Task: estimate the r2SCAN+rVV10 result for 2H-MoTe2 (P63/mmc) with V on 2% of the Mo sites (2.6×10²⁰ cm⁻³) (bulk layered crystal, periodic array of neutral dopants, at the undoped r2SCAN+rVV10 lattice, site symmetry -6m2) (remark: not checked against measurements).
Answer: mean nearest-neighbor distance of V 2.684 Å, displacement of V from the lattice site 0.00 Å and mean nearest-neighbor distance of the replaced atom in the undoped host 2.722 Å